GaB5N4P2 (Amm2, orthorhombic), at 3 GPa | r²SCAN+D3(BJ) | theoretical band gap 0.91 eV
iron monoaluminide (FeAl) (Pm-3m, cubic) | PBE+D2 | net moment 0.34 μB per atom
Pb2TiSnO6 (Pmm2, orthorhombic), +1.5% biaxial strain in the (010) plane | DFT-PBE | hole mass (harmonic mean over directions) 0.615 m_e | energy relative to the unstrained cell 2.582 meV/atom | mean in-plane stress, positive in tension 2.171 GPa
4H-silicon carbide, +2.25% biaxial strain in the (0001) plane | MEAM (force field) | energy relative to the unstrained cell 20.38 meV/atom | mean in-plane stress, positive in tension 13.54 GPa